Calculated properties

Task: estimate the LAK on r2SCAN geometries result for a Ga atom (neighbours O at 1.86, 1.87 and 1.90 Å; H at 1.55 Å; nearest metal Zn at 2.96 Å; 1.55 Å from the defect) at an O vacancy holding one H (charge +1; as H on metal; the missing O was bonded to 1 In and 3 Ga; nearest metals Ga at 1.9 Å, Ga at 2.1 Å, Ga at 2.5 Å, In at 2.5 Å and Ga at 3.2 Å) in amorphous In-Ga-Zn oxide (In:Ga:Zn = 1:4:1) (remark: such values missed their lab check; a learned potential made the glass; the sign means little, as η is near 1).
Answer: quadrupole coupling C_Q of ⁷¹Ga 26.2 MHz and field-gradient asymmetry η 0.91

Task: estimate the LAK on r2SCAN geometries result for a Ga atom (bonded to 4 O; 3.20 Å from the defect) at two interstitial H from a split H2 (charge 0; as one H on metal and a hydroxyl; the metals nearest to either H are In at 1.9 Å, In at 2.4 Å, Ga at 2.4 Å, In at 2.5 Å and In at 2.9 Å) in amorphous InGaO_x (In/Ga = 3/1) (remark: such values missed their lab check; a learned potential made the glass).
Answer: quadrupole coupling C_Q of ⁷¹Ga 11.9 MHz

Q: What does r2SCAN give for a Ga atom (bonded to 4 O; 3.27 Å from the defect) at interstitial H (charge -1; as H on metal; nearest metals Ga at 1.6 Å, Zn at 2.5 Å, Zn at 3.0 Å, Zn at 3.1 Å and Zn at 3.2 Å) in amorphous GaZnO_x (Ga/Zn = 2/1) (remark: such values missed their lab check; a learned potential made the glass; usually not the lowest form at this charge)?
A: The quadrupole coupling C_Q of ⁷¹Ga is 10.6 MHz and the field-gradient asymmetry η is 0.58.

Q: What does r2SCAN give for a Ga atom (bonded to 4 O and 1 H; to 4 O without the defect; 2.14 Å from the defect) at interstitial H (charge -1; as H on metal; nearest metals Zn at 1.6 Å, Ga at 2.1 Å, Ga at 2.4 Å, Zn at 3.0 Å and Zn at 3.1 Å) in amorphous GaZnO_x (Ga/Zn = 1/1) (remark: such values missed their lab check; a learned potential made the glass; usually not the lowest form at this charge)?
A: The quadrupole coupling C_Q of ⁷¹Ga is -20.3 MHz and the field-gradient asymmetry η is 0.49.

Q: What does HSE06 on r2SCAN geometries give for a Ga atom (bonded to 4 O; 3.57 Å from the defect) at an O vacancy (charge 0; the missing O was bonded to 2 In and 2 Ga; nearest metals Ga at 1.0 Å, Ga at 2.2 Å, In at 2.2 Å, In at 2.8 Å and Ga at 3.2 Å) in amorphous InGaO_x (In/Ga = 1/5) (remark: such values missed their lab check; a learned potential made the glass)?
A: The quadrupole coupling C_Q of ⁷¹Ga is 21.6 MHz.

Q: What does r2SCAN with semicore states give for a Ga atom (bonded to 5 O at 1.85 to 2.21 Å) in amorphous GaZnO_x (Ga/Zn = 1/5) (defect-free quenched configuration #6) (remark: such values missed their lab check; a learned potential made the glass)?
A: The quadrupole coupling C_Q of ⁷¹Ga is 15.6 MHz.

Q: What does HSE06 on r2SCAN geometries give for a Ga atom (bonded to 5 O; 3.77 Å from the defect) at an O vacancy with one H 2.6 Å away (charge -1; as H on metal; the missing O was bonded to 4 Zn; the metals nearest to the vacant site are Zn at 1.5 Å, Zn at 1.6 Å, Zn at 1.8 Å, Zn at 2.1 Å and Zn at 3.5 Å) in amorphous GaZnO_x (Ga/Zn = 1/2) (remark: such values missed their lab check; a learned potential made the glass; metals trap two of the electrons, and in HSE06 such forms are almost never as stable as charge +1)?
A: The quadrupole coupling C_Q of ⁷¹Ga is 21.0 MHz.

Q: What does LAK on r2SCAN geometries give for a Ga atom (bonded to 4 O; 3.42 Å from the defect) at an O vacancy (charge +2; the missing O was bonded to 1 Ga and 3 Zn; nearest metals Zn at 2.4 Å, Zn at 2.5 Å, Zn at 2.6 Å, Ga at 2.7 Å and In at 3.1 Å) in amorphous In-Ga-Zn oxide (In:Ga:Zn = 3:2:1) (remark: such values missed their lab check; a learned potential made the glass)?
A: The quadrupole coupling C_Q of ⁷¹Ga is 20.9 MHz.